{"compound": "water-induced Al–N bond scission in aqueous Al(OH)2(H2O)-NHAl(OH)2(H2O) (a molecular model of AlN)", "system": "3 extra explicit H2O, pure water, hydrolysis reaction", "method": "PBE0-D3(BJ)/SMD//B3LYP-D4", "remark": "this method missed its lab check; the metal has fewer neighbors than in many solids, so may react far more easily than its film; the metal may hold too few waters; ωB97M-V's barriers on metals are below measured ones; forms with a further bridge, which can be much lower, were left out", "Gibbs energy barrier at 25 °C (largest rise from the reactants or any minimum reached first) [kJ/mol]": 57.3, "log10 of the Eyring rate per bond in s⁻¹ (25 °C, in pure water)": 2.8}
{"compound": "cleavage of the Si–Ge bond by aqueous HF2⁻ in the SiH(SiH3)2-GeH3 cluster model of SiGe", "system": "3 extra explicit H2O, [etchant] = 1 M, associative pathway", "method": "ωB97M-V/C-PCM//B3LYP-D4", "remark": "this method missed its lab check; a lower path may exist; ωB97M-V's barriers for Ge and SiGe are far above those from measured etch rates", "Gibbs energy barrier at 25 °C (largest rise from the reactants or any minimum reached first) [kJ/mol]": 108.8, "log10 of the Eyring rate per bond in s⁻¹ (25 °C, 1 mol/L of etchant)": -6.3}
{"compound": "the aqueous cleavage of the Si-H bond of Si(OSiH3)3-H (a cluster model of silicon's native oxide) by two HF", "system": "3 further explicit waters, etchant at 1 mol/L, its parts already together, associative path", "method": "ωB97M-V/SMD//B3LYP-D4", "remark": "this method missed its lab check", "Gibbs energy barrier at 25 °C (largest rise from the reactants or any minimum reached first) [kJ/mol]": 91.5, "log10 of the Eyring rate per bond in s⁻¹ (25 °C, 1 mol/L of preassociated etchant)": -3.2}
{"compound": "Si-H bond cleavage in SiH2(GeH3)-H (a cluster model of SiGe) by F⁻ in aqueous solution", "system": "3 extra explicit H2O, [etchant] = 1 M, associative pathway", "method": "ωB97M-V/C-PCM//B3LYP-D4", "remark": "this method missed its lab check", "Gibbs energy barrier at 25 °C (largest rise from the reactants or any minimum reached first) [kJ/mol]": 112.5, "log10 of the Eyring rate per bond in s⁻¹ (25 °C, 1 mol/L of etchant)": -6.9}